At the DFT (r2SCAN) level, Br substituting for Te in Cs2TeI4 (I4/mmm) (1 in 4) (remark: doubtful) shows a substitution energy of 1.4 eV.
According to hybrid DFT (HSE06), monoclinic Sc3LuC2F4 (Cm, no. 8) has an energy of formation of -2.6 eV per atom.
At the MACE-MPA-0 (machine-learned potential) level, tetragonal CoRuZrSc (P4mm, no. 99) shows an energy of formation of -0.5 eV per atom.
According to DFT-PBEsol, tetragonal Cd3Mg2S4Te (I-4m2, no. 119) has an energy of formation of -0.9 eV per atom.